DFT results

VRu2Zn [No. 225] / DFT-r2SCAN / energy of formation -0.29 eV per atom
Pt4S3Se3Te2 [P1], Ga substituting for Pt (next to 5 S and 1 Se), 1 in 8 / HSE06+D3(BJ) / density of states within about 0.4 eV of the Fermi level 0.172 states/eV per atom